Simulation summary

LDA+SOC gives gray antimony (Sb) (under biaxial strain of -1.5% in the (0001) plane) (remark: doubtful) a density of states within about 0.2 eV of the Fermi level of 0.106 states/eV per atom.